First-principles data

* Zr4S5SeTe2 (Pm), 2D sheet, 2 ML: rVV10 cleavage energy 0.36 J/m2
* ZrSHCl (R3m), 2D sheet, 2 ML: r2SCAN+D3(BJ) cleavage energy 0.43 J/m2
* ScHCl (R-3m), 2D sheet, 3 ML: rVV10 cleavage energy 0.32 J/m2
* ScInS3 (P21/m), 2D sheet, 1L: rVV10 cleavage energy 0.33 J/m2
* WMoS2Te2 (P2/m), 2D sheet, 1L: HSE06+D3 cleavage energy 0.36 J/m2
* Ta2AgF12 (P-1), 2D sheet, 1L: DFT (LDA) cleavage energy 0.35 J/m2
* Ga2Se3 (C2/m), 2D sheet, 1L: PET-MAD-S 1.6+D3(BJ) (machine-learned potential) cleavage energy 0.27 J/m2
* CrSeBr (P3m1), 2D sheet, 1L: rVV10 cleavage energy 0.34 J/m2
* VOF2 (Imm2), 2D sheet, 1L: BEEF-vdW cleavage energy 0.22 J/m2
* TiCl2 (R3m), 2D sheet, 3 ML: rVV10 cleavage energy 0.36 J/m2
* Mo2SeTe3 (Pm), 2D sheet, 1L: r2SCAN+D3(BJ) cleavage energy 0.39 J/m2
* YbOBr (P4/nmm), 2D sheet, 1L: SevenNet-l3i5+D3(BJ) (machine-learned potential) cleavage energy 0.34 J/m2
* NbSe2I2 (C2/m), 2D sheet, 2 ML: HSE06+D3 cleavage energy 0.18 J/m2
* MoVS4 (Cm), 2D sheet, 2 ML: rVV10 cleavage energy 0.53 J/m2
* ZrSnSSe3 (Pm), 2D sheet, 1L: r2SCAN+D3(BJ) (remark: doubtful: differences from other cells or methods may come from unequal k-meshes, smearings or other settings) cleavage energy 0.31 J/m2
* PtPd2Te3Se3 (R3), 2D sheet, 3 ML: r2SCAN+D3(BJ) cleavage energy 0.77 J/m2